Calculated properties

Compound, Symmetry, System, Functional, Remark, Result
Pt2Al3, P-3m1, "neutral Pt vacancy, 45-atom cell", r²SCAN+D3(BJ), -, density of states within about 0.4 eV of the Fermi energy 0.194 states/eV per atom
(101) RuNi surface, "P4/mmm, tetragonal", 10.5 Å thin film, AM05, -, surface energy γ 2.6 J/m^2
TiZrBa2O6, "Fm-3m, cubic", "N-for-O substitution (N_O), 16.7% N-doped", r2SCAN, -, net spin magnetisation per cell 1 μ_B; largest on-site spin moment 0.674 μ_B
ZrAl, "P-6m2, hexagonal", -, PBE, -, density of states within about 0.4 eV of the Fermi energy 1.011 states/eV per atom
SrMg2N2, P-3m1, "(11-20) surface, 5.5 Å film", PBE, -, average nearest-neighbor distance ⟨dNN⟩ 2.202 Å; slab thickness between the outermost nuclei 3.857 Å; shortest interatomic distance d_min 2.052 Å
alpha-CoNaO2, -, -, PBEsol, -, atomic volume 9 A^3/atom
Hf3C2N, "C2/m, monoclinic", -, r²SCAN+rVV10, doubtful: it includes the strain energy of another functional's geometry, ΔEf -1.6 eV atom⁻¹
orthorhombic TiNiSi, Pnma, "(001) surface, 10.4 Å film", PET-OMat-S (machine-learned potential), -, surface energy γ 2.4 J/m^2
NiO, R-3m, "Cu substituting for Ni, 1 in 14", r2SCAN, -, net spin magnetisation per cell 1 μ_B; largest on-site spin moment 1.573 μ_B
MoW3Se6Te2, "Pmm2, orthorhombic", "As-for-Se substitution (As_Se) (site 3 of 3), 1-in-12 replacement", PBE+D3(BJ), "doubtful: the moment doesn't fit the electron count, so bands are partly filled on this k-mesh", net spin magnetisation per cell 0.585 μ_B; largest on-site spin moment 0.099 μ_B
Au4CaSrO8, "I-4, tetragonal", -, HSE06@PBE, -, calculated band-gap energy 3.3 eV
α-HgI2, -, "freestanding sheet, 1-layer slab", LDA, doubtful, hole conductivity effective mass (directional harmonic mean) 0.929 mₑ
(010) TiGeO4 surface, "Cmmm, orthorhombic", 6.4 Å thin film, PBEsol, -, surface energy γ 0.7 J/m^2
Sn2STe2Se, "P2/m, monoclinic", -, LAK, doubtful: it includes the strain energy of another functional's geometry, alloy formation enthalpy from the P2/m parent compounds Sn2SSe3 and Sn2STe3 -14.13 meV atom⁻¹
Zn6Sr3Sb2As4, "C2/m, monoclinic", -, PET-OMAD-S (machine-learned potential), -, polycrystalline transverse sound velocity 2.184 km s⁻¹; Debye temperature derived from elastic moduli 253.9 K
(0001) ω-Zr surface, "P6/mmm, hexagonal", 14.7 Å thin film, LDA, -, density of states within about 0.2 eV of the Fermi energy 1.187 states/eV per atom
SiO2, "P1, triclinic", "neutral Li at an interstitial site (Li_i), Si-rich case, periodic cell with 24 atoms", MACE-MPA-0 (machine-learned potential), -, energy of formation -1.0 eV
(11-20) CuAgLa surface, "P-6m2, hexagonal", 11.5 Å thin film, PBE, -, average nearest-neighbor distance ⟨dNN⟩ 2.808 Å; slab thickness between the outermost nuclei 9.345 Å; shortest interatomic distance d_min 2.607 Å
NiCoSi4, "R-3m, rhombohedral", "neutral Co interstitial (Co_i), supercell of 24 atoms", PBEsol, -, density of states within about 0.4 eV of the Fermi energy 0.218 states/eV per atom
(10-10) YSc2N3 surface, "P-3m1, trigonal", 5.6 Å thin film, PBEsol, -, WF 3.8 eV
(11-20) NiGe surface, "R-3m, rhombohedral", 7.0 Å thin film, LDA, -, WF 4.6 eV
K2Sb4S7, "C2/c, monoclinic", "neutral S monovacancy (V_S) (site 1 of 4), 26-atom supercell, referenced to the pure elements", r²SCAN+D4, doubtful: it includes the strain energy of another functional's geometry, energy of formation 1.8 eV
Mg2ZnHgSTe3, Pmm2, -, PET-MAD-S 1.6 (machine-learned potential), -, shear modulus (VRH average) 16.68 GPa; VRH Young's modulus 44.18 GPa; Γ-point frequency of the computational cell's topmost phonon branch 325.1 1/cm; alloy formation enthalpy from the Pmm2 parent compounds Mg2Hg2STe3 and Mg2Zn2STe3 -1.767 meV atom⁻¹; ν_VRH 0.325; longitudinal wave velocity of the polycrystalline aggregate 3.557 km s⁻¹
(100) Ag2Sc surface, "I4/mmm, tetragonal", 5.4 Å thin film, PBEsol, -, density of states within about 0.2 eV of the Fermi energy 1.064 states/eV per atom
MoW3Se4Te4, "Cm, monoclinic", "neutral Se interstitial (Se_i), supercell of 24 atoms", HSEsol, doubtful, net spin magnetisation per cell 0.000 μ_B
HfZrCN, P4/mmm, "(110) surface, 9.2 Å film", PBE, -, surface energy γ 1.4 J/m^2
TiHf3C2N2, "P4mm, tetragonal", "S-for-N substitution (S_N) (next to 2 Hf and 4 Ti), 1-in-8 replacement", PET-MAD-S 1.6 (machine-learned potential), -, substitutional energy 1.3 eV
Sn3GeS4Se4, P-3m1, "neutral Kr interstitial, 36-atom cell, from the pure elements", rev-vdW-DF2, -, energy of formation 1.7 eV
W3MoS8, P-6m2, "neutral S vacancy (site 2 of 4), 48-atom cell", PBE+D3(BJ), -, average nearest-neighbor outward relaxation at the defect site -0.046 Å; largest displacement of a host atom 0.052 Å
(11-20) LuYO3 surface, "P3m1, trigonal", 3.6 Å thin film, revPBE, -, calculated band-gap energy 3.2 eV
AlBN2, -, "slab model of the (11-20) surface, around 8 Å thick, {110} surface in the parent cubic setting, substitutional Sb on the outermost Al sites", r2SCAN, -, valence band maximum below the vacuum level 5.4 eV
In3Sc5N8, "Cmm2, orthorhombic", -, PET-MAD-S 1.6+D3(BJ) (machine-learned potential), -, Debye temperature derived from elastic moduli 674.1 K